At the r²SCAN shifted to the HSE06 gap level, triclinic K2Cr2O7 shows a refractive index extrapolated to infinite wavelength of 1.89, an electronic part of the relative permittivity (ε_el) of 3.58, a real part of the complex refractive index at 589 nm of 1.96, an optical birefringence (λ → ∞) of 0.078, a birefringence Δn at 589 nm of 0.085 and an Abbe's number of 18. In experiments on it, the refractive index is 1.738 (single index listed).
At the r²SCAN+rVV10 level, K2ScPuTe4 (space group P2/m) shows an energy separation to the next valence band of the same spin of 0.17 eV.